DFT results

RhZr4Te8 (No. 164) / r²SCAN / bulk modulus B 49 GPa
GdLu3O6 (No. 206) / r²SCAN (remark: the magnetic order is undecided) / max. atomic moment 6.85 μ_B / magnetisation μ0M 0.57 T / energy by which FM order is favored over the best competing order 0.0 meV per magnetic atom
PdAsSe (No. 198) / r²SCAN / heat of formation -0.38 eV per atom
MnNb11As2Te14 (No. 6) / r²SCAN / ρ 7.00 g cm⁻³ / formation energy ΔEcp relative to the most competing phases 37 meV/atom / cohesive energy per atom 4.55 eV per atom / DOS(EF) 0.45 per eV per atom